We ran HSE06 ΔSCF on r²SCAN+rVV10 geometries on an F atom (in F4S, which has no bond to the surface; bonded to S; F-S 1.68 Å; one of 2 alike) of reacted SF6 (split into F4S (with no bond to the surface) and 2 × F (on Si)) on Si(100)-(2×1) with the dangling bond of every dimer atom saturated by one H (surface coverage 0.85 nm⁻²) (remark: its lab check passed, but had no case like this; other products may be lower; less sure, as electrons probably drifted into a level that the hole pulls down) and found that its core-level F 1s binding energy (from the vacuum level of the adsorbate-free surface, calibrated to one measured line) is 690.46 eV. We ran r²SCAN ΔSCF on r²SCAN+rVV10 geometries on an F atom (bonded to Cl; one of 2 alike) of intact adsorbed ClF3 on amorphous HfO₂ surface at a coverage of 6.7 OH per nm² (surface coverage 0.84 nm⁻²) (remark: its lab check passed, but had no case like this; one small patch, and a learned potential made the glass; at best metastable, as a reacted form is lower; less sure, as electrons probably drifted into a level that the hole pulls down) and found that its core-level F 1s binding energy (from the vacuum level of the adsorbate-free surface, calibrated to one measured line) is 688.56 eV. When an F atom (in F5Mo; bonded to Mo; accepting an H bond from O; one of 4 alike) of the adsorbed product of the step O-H* + MoF6 → O-MoF5* + HF on hydroxylated α-Al₂O₃(0001) surface with 15.3 bridging OH groups per nm² (surface coverage 0.73 nm⁻²) is calculated with HSE06 ΔSCF on r²SCAN+rVV10 geometries (remark: its lab check passed, but had no case like this; the product may have lower forms; less sure, as electrons probably drifted into a level that the hole pulls down), the core-level F 1s binding energy (from the vacuum level of the adsorbate-free surface, calibrated to one measured line) is 689.91 eV. When an F atom (bonded to W; one of 6 alike) of gaseous tungsten hexafluoride (WF6) (isolated molecule) is calculated with PBEsol ΔSCF on r²SCAN+rVV10 geometries (remark: its lab check passed, but lacked some of these elements), the core-level F 1s binding energy (from the vacuum level, calibrated to one measured line) is 693.34 eV and the core-level F 1s binding-energy shift (relative to F bonded to H in gaseous HF) is -0.97 eV. When an F atom (bonded to Ti, and to Rh of the surface; one of 3 alike) of intact adsorbed TiF4 on bare Rh(111) (coverage 1.01 per nm²) is calculated with PBEsol ΔSCF on r²SCAN+rVV10 geometries (remark: its lab check passed, but had no case like this), the core-level F 1s binding energy (from the Fermi level, calibrated to one measured line) is 683.48 eV. When an F atom (bonded to Si of the surface) of reacted hexafluorobutadiene (split into C4F5 (on Co and Si) and F (on Si)) on adsorbate-free CoSi₂(111) cut to expose an intact Si-Co-Si sandwich layer (surface coverage 0.91 nm⁻²) is calculated with r²SCAN ΔSCF on r²SCAN+rVV10 geometries (remark: its lab check passed, but had no case like this; other products may be lower), the core-level F 1s binding energy (from the Fermi level, calibrated to one measured line) is 684.50 eV. We ran HSE06 ΔSCF on r²SCAN+rVV10 geometries on an F atom (in F5W; bonded to W; 2.6 Å above the adsorbate-free surface's top heavy atom; one of 2 alike) of reacted WF6 (split into F5W (on O and Zr) and F (on Zr)) on bare monoclinic ZrO2(-111) (coverage 0.75 per nm²) (remark: its lab check passed, but had no case like this; other products may be lower) and found that its core-level F 1s binding energy (from the vacuum level of the adsorbate-free surface, calibrated to one measured line) is 689.75 eV. We ran r²SCAN ΔSCF on r²SCAN+rVV10 geometries on an F atom (bonded to Si of the surface) of reacted F2 (split into F (on Si) and CH3F (with CH3 from the slab, with no bond to the surface)) on CH₃-terminated amorphous SiO₂ (4.1 Si-CH₃ nm⁻²) (surface coverage 0.69 nm⁻²) (remark: its lab check passed, but had no case like this; one small patch, and a learned potential made the glass; other products may be lower) and found that its core-level F 1s binding energy (from the vacuum level of the adsorbate-free surface, calibrated to one measured line) is 691.66 eV. We ran r²SCAN ΔSCF on r²SCAN+rVV10 geometries on an F atom (bonded to Ir of the surface) of reacted CF (split into CO (with O from the slab, on Ir) and F (on Ir)) on Ir(111) surface with a 1/4 ML (2×2) oxygen overlayer in fcc hollow sites (surface coverage 0.98 nm⁻²) (remark: its lab check passed, but had no case like this; other products may be lower) and found that its core-level F 1s binding energy (from the Fermi level, calibrated to one measured line) is 681.76 eV. When an F atom (in F5W; bonded to W) of the adsorbed product of the step WF6 → WF5* + F* on bare Ru(0001) (coverage 0.99 per nm²) is calculated with r²SCAN ΔSCF on r²SCAN+rVV10 geometries (remark: its lab check passed, but had no case like this; the product may have lower forms), the core-level F 1s binding energy (from the Fermi level, calibrated to one measured line) is 684.31 eV. When an F atom (bonded to 3 Mo of the surface; one of 3 alike) of reacted ClF3 (split into Cl (on Mo) and 3 × F (on Mo)) on bare Mo(110) (coverage 0.89 per nm²) is calculated with r²SCAN ΔSCF on r²SCAN+rVV10 geometries (remark: its lab check passed, but had no case like this; other products may be lower), the core-level F 1s binding energy (from the Fermi level, calibrated to one measured line) is 684.63 eV. When an F atom (bonded to W, and to Al of the surface; F-W 2.18 Å, F-surface Al 1.80 Å; one of 2 alike) of intact adsorbed WF6 on bare NiAl(110) (coverage 1.08 per nm²) is calculated with RPBE ΔSCF on r²SCAN+rVV10 geometries (remark: its lab check passed, but had no case like this; partly dissociated, with a bond stretched by over 18%; may be in another magnetic state; at best metastable, as a reacted form is lower), the core-level F 1s binding energy (from the Fermi level, calibrated to one measured line) is 684.83 eV. We ran PBEsol ΔSCF on r²SCAN+rVV10 geometries on an F atom (bonded to B, and to Ti of the surface; one of 2 alike) of intact adsorbed BF3 on clean (100) surface of TiN (surface coverage 0.86 nm⁻²) (remark: its lab check passed, but had no case like this) and found that its core-level F 1s binding energy (from the Fermi level, calibrated to one measured line) is 686.85 eV. When an F atom (bonded to Zn and In of the surface) of reacted HF (split into F (on In and Zn) and H (on O)) on bare a-InGaZnO₄ surface (surface coverage 0.86 nm⁻²) is calculated with PBEsol ΔSCF on r²SCAN+rVV10 geometries (remark: its lab check passed, but had no case like this; one small patch, and a learned potential made the glass; other products may be lower), the core-level F 1s binding energy (from the vacuum level of the adsorbate-free surface, calibrated to one measured line) is 690.61 eV. When an added F atom (bonded to 2 Al at 1.89 to 1.90 Å and 1 In at 2.40 Å; 0.7 Å into the amorphous Al2O3 from the interface) at an O vacancy with added 2 F (charge 0; 0.5 Å into the amorphous Al2O3 from the interface) in a stack of amorphous Al2O3 on amorphous InGaZnO4 is calculated with PBEsol ΔSCF on HSE06 geometries (remark: atoms' shifts narrowly missed their lab check; one small model of the interface; includes a wider rearrangement of the stack; atoms move off their sites), the core-level F 1s binding energy (from the valence band maximum of amorphous InGaZnO4, calibrated to one measured line) is 684.42 eV. When an F atom (bonded to C; one of 5 alike) of intact adsorbed hexafluoroacetylacetone (enol) on bare W(110) surface (surface coverage 0.88 nm⁻²) is calculated with RPBE ΔSCF on r²SCAN+rVV10 geometries (remark: its lab check passed, but had no case like this), the core-level F 1s binding energy (from the Fermi level, calibrated to one measured line) is 687.36 eV.